Computed values

| formula | case | functional | remark | result |
|---|---|---|---|---|
| H/Si0.5Ge0.5(100)-(2×1) with two H per dimer, one on each atom | F atom (bonded to Si of the surface) of reacted NF3 (split into F2N (on Ge) and F (on Si)), adsorbed at an areal density of 0.82/nm² | r²SCAN ΔSCF on r²SCAN+rVV10 geometries | one random arrangement of the alloy; other products may be lower | fluorine 1s ionisation energy referred to the adsorbate-free surface's vacuum level after calibration against a single measured line 690.31 eV |
| amorphous Al2O3 with 7.2 OH per 100 Å² of surface | reaction O-H* + InMe3 → O-InMe2* + CH4 (InMe3 = trimethylindium), 1.11 nm² supercell | rev-vdW-DF2//r²SCAN+rVV10 | r2SCAN+rVV10 missed its lab check on barriers; includes a surface proton's move; one patch of a glass that a learned potential made; the slab has a lower form | E_TS − E_IS, with the adsorbed state as initial state (IS) 0.35 eV |